## rhombohedral Tb6PuO12 (R-3)
DFT (r2SCAN) results
volume: 14 Å³/atom

## tetragonal Li2SrCeF8 (I-4)
DFT (r2SCAN) results
formation energy: -3.8 eV/atom

## monoclinic K5IrO6 (C2/m)
DFT (r2SCAN) results
mean Bader basin volume (K): 19.2 Å³
mean Bader basin volume (Ir): 10.5 Å³
mean Bader basin volume (O): 15.4 Å³

## hexagonal TiCoGa (P-62m)
DFT (r2SCAN) results
interband ε2 (3 eV): 22
interband ε2 (5 eV): 8.3

## Y4CAsSe2 (P2/m)
DFT (r2SCAN) results
field gradient Vzz (C): -0.24 ×10²¹ V/m²
field gradient's asymmetry (C): 0.40
field gradient Vzz (As): 1.59 ×10²¹ V/m²
field gradient's asymmetry (As): 0.15
quadrupole coupling size (As): 11.9 MHz
highest NQR line (As): 5.99 MHz

## hexagonal La2Mn3Cu9As7 (P-6)
DFT (r2SCAN) results
states at the Fermi level per eV per atom of its element (La 5d): 0.090
states at the Fermi level per eV per atom of its element (La 4f): 0.023
states at the Fermi level per eV per atom of its element (Mn 3d): 0.11
states at the Fermi level per eV per atom of its element (Cu 3d): 0.025
states at the Fermi level per eV per atom of its element (As 4s): 0.003
states at the Fermi level per eV per atom of its element (As 4p): 0.063

## orthorhombic CaGdGa3O7 (Cmm2)
DFT (r2SCAN) results
energy above hull: 44 meV/atom
cohesive energy: 5.51 eV/atom
density: 5.36 g/cm³

## monoclinic Fe2RuBr8 (C2/m)
r²SCAN+U+rVV10 results
electrons per atom (filled shells, Fe 3d): 6.0
band centre from the valence band top (filled shells, Fe 3d): -6.29 eV
electrons per atom (filled shells, Ru 4d): 7.0
band centre from the valence band top (filled shells, Ru 4d): -1.90 eV
electrons per atom (filled shells, Br 4p): 5.4
band centre from the valence band top (filled shells, Br 4p): -3.13 eV

## monoclinic Y2CuSn2 (C2/m)
DFT (r2SCAN) results
electrons per atom (filled shells, Sn 5p): 3.1
band centre from the Fermi level (filled shells, Sn 5p): -2.67 eV

## rhombohedral LaSAt (R-3m)
r²SCAN+rVV10 results
electron mass (in the ab plane): 0.94 m_e
electron mass (along c): 15 m_e

## orthorhombic SrAg4Ge2 (Cmmm)
DFT (r2SCAN) results
resistivity times mean free path along worst axis: 17.1 ×10⁻¹⁶ Ω m²

## LaRhAl (Pnma)
DFT (r2SCAN) results
mean Bader basin volume (La): 21.7 Å³
mean Bader basin volume (Rh): 28.3 Å³
mean Bader basin volume (Al): 12.9 Å³

## hexagonal AgIrS2 (P63/mmc)
DFT (r2SCAN) results
electrons per atom (filled shells, Ag 4d): 9.8
band centre from the valence band top (filled shells, Ag 4d): -3.93 eV
electrons per atom (filled shells, Ir 5d): 7.6
band centre from the valence band top (filled shells, Ir 5d): -2.65 eV
electrons per atom (filled shells, S 3p): 4.5
band centre from the valence band top (filled shells, S 3p): -4.20 eV

## tetragonal Sc3Pd12Sb (P4/mmm)
DFT (r2SCAN) results
states at Fermi level with spin-orbit coupling: 0.37 per eV per atom

## monoclinic NaGdMgWO6 (P21)
DFT (r2SCAN) results
bulk modulus: 139 GPa

## rhombohedral Ba2NiIrGa6 (R-3m)
DFT (r2SCAN) results
remark: metallic, and in good metals electrons carry most of the heat
bulk over shear modulus: 2.09
longitudinal sound speed: 4.19 km/s
transverse sound speed: 2.26 km/s
mean sound speed: 2.52 km/s
Debye temperature: 270 K
minimum lattice thermal conductivity: 0.63 W/(m K)